Simulation summary

1. amorphous In-Zn mixed oxide with a molar In-to-Zn ratio of 1:5, O atom (bonded to 4 Zn; 3.19 Å from the defect) at an O vacancy holding two H (charge +2; as one H on metal and a hydroxyl; the missing O was bonded to 2 In and 2 Zn; nearest metals Zn at 1.9 Å, Zn at 1.9 Å, In at 2.6 Å, In at 2.9 Å and Zn at 3.3 Å): LAK on r2SCAN geometries (remark: such values missed their lab check; a learned potential made the glass) C_Q(¹⁷O) -1.08 MHz
2. amorphous 10:1:1 indium-gallium-zinc oxide, O atom (bonded to 2 In and 1 Ga; 2.77 Å from the defect) at an O vacancy holding one H (charge -1; as H on metal; the missing O was bonded to 2 In and 1 Ga; nearest metals In at 1.6 Å, In at 2.1 Å, Ga at 2.4 Å, Zn at 3.6 Å and In at 3.9 Å): LAK on r2SCAN geometries (remark: such values missed their lab check; a learned potential made the glass; it may ionize in a larger cell; metals trap two of the electrons, and in HSE06 such forms are almost never as stable as charge +1) C_Q(¹⁷O) -2.55 MHz
3. amorphous Ga-Zn mixed oxide with a molar Ga-to-Zn ratio of 1:2, O atom (bonded to 2 Ga and 1 Zn; 3.86 Å from the defect) at interstitial H (charge -1; as H on metal; nearest metals Zn at 1.6 Å, Zn at 1.7 Å, Ga at 2.7 Å, Zn at 3.0 Å and Ga at 3.5 Å): LAK on r2SCAN geometries (remark: such values missed their lab check; a learned potential made the glass; usually not the lowest form at this charge; includes a lasting rearrangement of the glass) C_Q(¹⁷O) 4.06 MHz
4. amorphous In-Ga mixed oxide with a molar In-to-Ga ratio of 1:2, O atom (bonded to 3 Ga; 3.45 Å from the defect) at an O vacancy (charge 0; the missing O was bonded to 3 Ga; nearest metals Ga at 1.5 Å, In at 2.2 Å, Ga at 2.8 Å, Ga at 2.9 Å and Ga at 3.4 Å): HSE06 on r2SCAN geometries (remark: such values missed their lab check; a learned potential made the glass) C_Q(¹⁷O) 5.63 MHz
5. amorphous In-Ga mixed oxide with a molar In-to-Ga ratio of 2:1, O atom (bonded to 1 In and 3 Ga; 3.66 Å from the defect) at interstitial H (charge -1; as a hydroxyl; nearest metals Ga at 2.3 Å, In at 2.4 Å, In at 2.5 Å, In at 2.7 Å and In at 2.8 Å): LAK on r2SCAN geometries (remark: such values missed their lab check; a learned potential made the glass; it may ionize in a larger cell; metals trap two of the electrons, and in HSE06 such forms are almost never as stable as charge +1) C_Q(¹⁷O) -1.55 MHz
6. amorphous 1:4:1 indium-gallium-zinc oxide, O atom (of a hydroxyl; neighbours Ga at 1.84 Å (which has 5 O), Zn at 1.93 Å (4 O); H at 0.993 Å; 0.99 Å from the defect) at interstitial H (charge +1; as a hydroxyl; nearest metals Zn at 2.5 Å, Ga at 2.5 Å, Ga at 2.6 Å, Zn at 2.6 Å and Ga at 2.7 Å): LAK on r2SCAN geometries (remark: such values missed their lab check; a learned potential made the glass) C_Q(¹⁷O) 6.15 MHz, asymmetry parameter of the nuclear quadrupole interaction 0.88
7. amorphous In-Ga mixed oxide with a molar In-to-Ga ratio of 1:1, O atom (bonded to 2 In and 1 Ga at 1.84 to 2.17 Å), quenched sample no. 5, free of defects: LAK on r2SCAN geometries (remark: such values missed their lab check; a learned potential made the glass) C_Q(¹⁷O) 5.77 MHz
8. amorphous 5:1:3 indium-gallium-zinc oxide, O atom (bonded to 2 In and 2 Zn; 3.34 Å from the defect) at an O vacancy holding two H (charge 0; as two H on metals; the missing O was bonded to 2 In and 2 Zn; nearest metals In at 2.1 Å, Zn at 2.3 Å, In at 2.4 Å, Zn at 2.6 Å and Zn at 3.7 Å): HSE06 on r2SCAN geometries (remark: such values missed their lab check; a learned potential made the glass) C_Q(¹⁷O) 2.66 MHz
9. amorphous InGaZnO₄ quenched at 3 K/ps, O atom (neighbours Ga at 1.85 Å (which has 4 O), Ga at 1.90 Å (3 O), In at 2.16 Å (5 O); 2.93 Å from the defect) at an O vacancy (charge 0; the missing O was bonded to 1 In, 1 Ga and 1 Zn; nearest metals Ga at 1.6 Å, Zn at 1.6 Å, In at 1.9 Å, Ga at 3.5 Å and Ga at 3.6 Å): HSE06 on r2SCAN geometries (remark: such values missed their lab check; a learned potential made the glass) C_Q(¹⁷O) 5.84 MHz, asymmetry parameter of the nuclear quadrupole interaction 0.53
10. amorphous In-Zn mixed oxide with a molar In-to-Zn ratio of 5:1, O atom (bonded to 3 In and 1 Zn; 3.01 Å from the defect) at an O vacancy (charge +2; the missing O was bonded to 2 In and 1 Zn; nearest metals Zn at 2.1 Å, In at 2.5 Å, In at 2.5 Å, Zn at 2.6 Å and In at 3.4 Å): HSE06 on r2SCAN geometries (remark: such values missed their lab check; a learned potential made the glass) C_Q(¹⁷O) 3.16 MHz
11. amorphous In-Ga mixed oxide with a molar In-to-Ga ratio of 1:5, O atom (bonded to 1 In and 2 Ga; 3.56 Å from the defect) (the lower in coupling of 2 such) at an O vacancy holding one H (charge +1; as H on metal; the missing O was bonded to 3 Ga; nearest metals Ga at 1.8 Å, Ga at 1.9 Å, Ga at 2.2 Å, Ga at 3.6 Å and Ga at 3.8 Å): r2SCAN meta-GGA (remark: such values missed their lab check; a learned potential made the glass) C_Q(¹⁷O) 5.37 MHz, asymmetry parameter of the nuclear quadrupole interaction 0.09
12. amorphous In-Ga-Zn oxide (In:Ga:Zn = 4:1:1), O atom (bonded to 2 In and 1 Ga; 2.33 Å from the defect) at interstitial H (charge +1; as a hydroxyl; nearest metals Ga at 2.3 Å, Ga at 2.6 Å, In at 2.7 Å, Zn at 3.2 Å and In at 3.2 Å): LAK on r2SCAN geometries (remark: such values missed their lab check; a learned potential made the glass) C_Q(¹⁷O) 3.65 MHz
13. amorphous Ga-Zn mixed oxide with a molar Ga-to-Zn ratio of 2:1, O atom (bonded to 2 Ga and 1 Zn; 3.33 Å from the defect) at an O vacancy holding one H (charge -1; as H on metal; the missing O was bonded to 2 Ga and 1 Zn; nearest metals Ga at 1.4 Å, Zn at 1.8 Å, Ga at 2.2 Å, Ga at 3.1 Å and Ga at 3.2 Å): HSE06 on r2SCAN geometries (remark: such values missed their lab check; a learned potential made the glass; metals trap two of the electrons) C_Q(¹⁷O) 5.64 MHz
14. amorphous In-Ga-Zn oxide (In:Ga:Zn = 2:3:1), O atom (bonded to 3 Ga; 2.64 Å from the defect) at an O vacancy with one H 3.0 Å away (charge -1; as H on metal; the missing O was bonded to 2 Ga and 1 Zn; the metals nearest to the vacant site are Zn at 1.8 Å, In at 2.0 Å, In at 2.5 Å, Ga at 3.3 Å and Ga at 3.5 Å): HSE06 on r2SCAN geometries (remark: such values missed their lab check; a learned potential made the glass; metals trap two of the electrons, and in HSE06 such forms are almost never as stable as charge +1; includes a lasting rearrangement of the glass) C_Q(¹⁷O) 6.27 MHz
15. amorphous 1:3:6 indium-gallium-zinc oxide, O atom (bonded to 1 In, 1 Ga and 2 Zn; 3.97 Å from the defect) at interstitial H (charge -1; as H on metal; nearest metals Zn at 1.6 Å, Zn at 1.8 Å, Zn at 2.6 Å, Ga at 2.9 Å and Ga at 3.4 Å): r2SCAN meta-GGA (remark: such values missed their lab check; a learned potential made the glass; usually not the lowest form at this charge; includes a lasting rearrangement of the glass) C_Q(¹⁷O) 4.34 MHz, asymmetry parameter of the nuclear quadrupole interaction 0.84
16. amorphous Ga-Zn mixed oxide with a molar Ga-to-Zn ratio of 1:5, O atom (bonded to 1 Ga and 2 Zn; 3.77 Å from the defect) at interstitial H (charge -1; as a hydroxyl; nearest metals Zn at 2.2 Å, Zn at 2.4 Å, Zn at 2.4 Å, Zn at 2.4 Å and Zn at 2.8 Å): HSE06 on r2SCAN geometries (remark: such values missed their lab check; a learned potential made the glass; it may ionize in a larger cell; metals trap two of the electrons, and in HSE06 such forms are almost never as stable as charge +1; includes a lasting rearrangement of the glass) C_Q(¹⁷O) 5.66 MHz
17. amorphous 3:2:1 indium-gallium-zinc oxide, O atom (bonded to 1 In and 2 Ga; 3.91 Å from the defect) at interstitial H (charge +1; as a hydroxyl; nearest metals Ga at 2.4 Å, Zn at 2.4 Å, Zn at 2.6 Å, In at 2.6 Å and In at 2.7 Å): LAK on r2SCAN geometries (remark: such values missed their lab check; a learned potential made the glass) C_Q(¹⁷O) 4.15 MHz
18. non-crystalline Ga₂O₃, O atom (bonded to 4 Ga; 3.01 Å from the defect) at interstitial H (charge +1; as a hydroxyl; nearest metals Ga at 2.5 Å, Ga at 2.5 Å, Ga at 2.6 Å, Ga at 2.8 Å and Ga at 2.8 Å): r2SCAN meta-GGA (remark: such values missed their lab check; a learned potential made the glass; the sign means little, as η is near 1) C_Q(¹⁷O) 2.35 MHz, asymmetry parameter of the nuclear quadrupole interaction 0.94
19. amorphous In-Ga-Zn oxide (In:Ga:Zn = 2:1:2), O atom (bonded to 1 In, 1 Ga and 2 Zn at 1.86 to 2.25 Å), defect-free, quenched sample 7: r2SCAN with semicore states (remark: such values missed their lab check; a learned potential made the glass) C_Q(¹⁷O) 1.66 MHz
20. amorphous In-Zn mixed oxide with a molar In-to-Zn ratio of 2:1, O atom (bonded to 2 In and 2 Zn at 2.00 to 2.25 Å), quenched sample no. 5, free of defects: LAK on r2SCAN geometries (remark: such values missed their lab check; a learned potential made the glass) C_Q(¹⁷O) 1.89 MHz
21. amorphous 1:2:1 indium-gallium-zinc oxide, O atom (bonded to 1 In and 2 Ga at 1.83 to 2.17 Å) (the lower in coupling of 2 such), quenched sample no. 5, free of defects: LAK on r2SCAN geometries (remark: such values missed their lab check; a learned potential made the glass) C_Q(¹⁷O) 4.96 MHz
22. amorphous 3:1:1 indium-gallium-zinc oxide, O atom (bonded to 1 In, 2 Ga and 1 Zn at 1.86 to 2.30 Å), quenched sample no. 7, free of defects: r2SCAN with semicore states (remark: such values missed their lab check; a learned potential made the glass; the sign means little, as η is near 1) C_Q(¹⁷O) 3.36 MHz
23. amorphous In-Zn mixed oxide with a molar In-to-Zn ratio of 1:3, O atom (bonded to 2 In and 2 Zn; 3.01 Å from the defect) at an O vacancy (charge 0; the missing O was bonded to 1 In and 3 Zn; nearest metals Zn at 1.6 Å, Zn at 1.8 Å, Zn at 1.8 Å, In at 2.6 Å and Zn at 3.1 Å): HSE06 on r2SCAN geometries (remark: such values missed their lab check; a learned potential made the glass; the sign means little, as η is near 1) C_Q(¹⁷O) 1.35 MHz
24. amorphous 1:3:2 indium-gallium-zinc oxide, O atom (bonded to 3 Ga; 3.10 Å from the defect) at an O vacancy holding one H (charge +1; as H on metal; the missing O was bonded to 3 Ga; nearest metals Ga at 1.8 Å, Ga at 1.8 Å, Ga at 3.3 Å, Ga at 3.4 Å and Ga at 3.4 Å): LAK on r2SCAN geometries (remark: such values missed their lab check; a learned potential made the glass) C_Q(¹⁷O) -5.12 MHz
25. non-crystalline In₂O₃, O atom (bonded to 4 In; 3.78 Å from the defect) at interstitial H (charge -1; as a hydroxyl; nearest metals In at 2.5 Å, In at 2.6 Å, In at 2.7 Å, In at 2.9 Å and In at 3.0 Å): r2SCAN meta-GGA (remark: such values missed their lab check; a learned potential made the glass; it may ionize in a larger cell; metals trap two of the electrons, and in HSE06 such forms are almost never as stable as charge +1) C_Q(¹⁷O) 2.32 MHz, asymmetry parameter of the nuclear quadrupole interaction 0.80
26. amorphous Ga-Zn mixed oxide with a molar Ga-to-Zn ratio of 5:1, O atom (bonded to 2 Ga and 1 Zn at 1.79 to 2.01 Å), quenched sample no. 3, free of defects: r2SCAN with semicore states (remark: such values missed their lab check; a learned potential made the glass; the sign means little, as η is near 1) C_Q(¹⁷O) 4.04 MHz
27. amorphous In-Ga mixed oxide with a molar In-to-Ga ratio of 3:1, O atom (bonded to 3 In and 1 Ga at 2.00 to 2.26 Å), quenched sample no. 5, free of defects: LAK on r2SCAN geometries (remark: such values missed their lab check; a learned potential made the glass) C_Q(¹⁷O) -1.02 MHz
28. amorphous 5:1:6 indium-gallium-zinc oxide, O atom (bonded to 2 In and 1 Zn; 2.92 Å from the defect) at interstitial H (charge +1; as a hydroxyl; nearest metals Ga at 2.4 Å, In at 2.6 Å, Zn at 2.9 Å, In at 3.1 Å and In at 3.2 Å): LAK on r2SCAN geometries (remark: such values missed their lab check; a learned potential made the glass) C_Q(¹⁷O) 5.70 MHz
29. amorphous Ga-Zn mixed oxide with a molar Ga-to-Zn ratio of 1:1, O atom (bonded to 2 Ga and 1 Zn; 2.84 Å from the defect) at an O vacancy with one H 2.2 Å away (charge -1; as H on metal; the missing O was bonded to 2 Ga and 2 Zn; the metals nearest to the vacant site are Ga at 1.4 Å, Ga at 1.6 Å, Zn at 2.1 Å, Zn at 2.6 Å and Zn at 2.7 Å): r2SCAN meta-GGA (remark: such values missed their lab check; a learned potential made the glass; metals trap two of the electrons) C_Q(¹⁷O) 5.19 MHz, asymmetry parameter of the nuclear quadrupole interaction 0.66
30. amorphous In-Ga-Zn oxide (In:Ga:Zn = 4:2:3), O atom (bonded to 2 In and 1 Zn; 2.72 Å from the defect) at an O vacancy holding one H (charge -1; as H on metal; the missing O was bonded to 3 In and 1 Zn; nearest metals In at 2.0 Å, In at 2.0 Å, Zn at 2.3 Å, In at 2.7 Å and Zn at 3.2 Å): r2SCAN meta-GGA (remark: such values missed their lab check; a learned potential made the glass; it may ionize in a larger cell; metals trap two of the electrons, and in HSE06 such forms are almost never as stable as charge +1) C_Q(¹⁷O) 5.01 MHz, asymmetry parameter of the nuclear quadrupole interaction 0.29
31. amorphous 2:1:3 indium-gallium-zinc oxide, O atom (bonded to 4 Zn; 2.97 Å from the defect) at an O vacancy holding one H (charge +1; as H on metal; the missing O was bonded to 1 In and 2 Zn; nearest metals Zn at 1.8 Å, In at 2.0 Å, Zn at 2.6 Å, Zn at 3.4 Å and Zn at 3.4 Å): LAK on r2SCAN geometries (remark: such values missed their lab check; a learned potential made the glass) C_Q(¹⁷O) 1.76 MHz
32. amorphous In-Zn mixed oxide with a molar In-to-Zn ratio of 1:2, O atom (bonded to 1 In and 3 Zn; 3.65 Å from the defect) at interstitial H (charge -1; as a hydroxyl; nearest metals Zn at 2.5 Å, Zn at 2.5 Å, In at 2.7 Å, In at 2.9 Å and Zn at 3.0 Å): HSE06 on r2SCAN geometries (remark: such values missed their lab check; a learned potential made the glass; it may ionize in a larger cell; metals trap two of the electrons, and in HSE06 such forms are almost never as stable as charge +1; includes a lasting rearrangement of the glass; the sign means little, as η is near 1) C_Q(¹⁷O) 1.70 MHz